Within PET-MAD-S 1.6 (machine-learned potential), a neutral tungsten-on-molybdenum antisite defect in TaW2MoN4 (P3m1, no. 156) (32-atom supercell, referenced to the pure elements) is found to have an E_f of 0.3 eV. A neutral Mg vacancy in MgYAg (P31m) (27-atom cell, from the pure elements) was studied in r2SCAN+D3(BJ)-ATM (remark: doubtful: it includes the strain energy of another functional's geometry), where its E_f equals 1.6 eV. Within LDA, a neutral Zr vacancy (site 2 of 2) in HfZr3O8 (P-42m) (24-atom cell, from the pure elements) (remark: doubtful: it includes the strain energy of another functional's geometry) is found to have an E_f of 17.6 eV. A neutral zirconium vacancy defect in HfZrN (Pmn2_1, no. 31) (24-atom supercell, referenced to the pure elements) was studied in GGA-PBEsol, where its E_f equals 4.1 eV.